Calculated properties

| compound | system | method | remark | effective correlation energy U [eV] |
|---|---|---|---|---|
| substitutional nitrogen impurity (N_O) in low-density (4.75 g cm⁻³) amorphous InGaZnO4 | at an O site originally bonded to Ga at 1.82 Å, In at 2.15 Å, In at 2.16 Å | r²SCAN | a learned potential made the glass; not checked against measurements, and a related check on crystals missed; a single hole may be bound too weakly; one site in one model; the holes would rather be in the valence band | 1.11 |